DFT results

Q: What does SevenNet-0 (machine-learned potential) give for Ta3MgB8 in P6/mmm, no. 191?
A: The shear modulus (Hill average) is 77.35 GPa, the Young's modulus (Hill average) is 212.4 GPa, the elastic constant C11 is 438.6 GPa, the elastic constant C12 is 226.3 GPa, the elastic constant C13 is 199.0 GPa and the elastic constant C33 is 391.7 GPa.

Task: estimate the MACE-MPA-0 (machine-learned potential) result for TaYN2O in Fmm2, no. 42.
Answer: volume 13 Å³/atom